Simulation summary

bixbyite indium oxide [#206] by r²SCAN+rVV10 → surface energy of the lowest termination of (001) 1.851 J/m²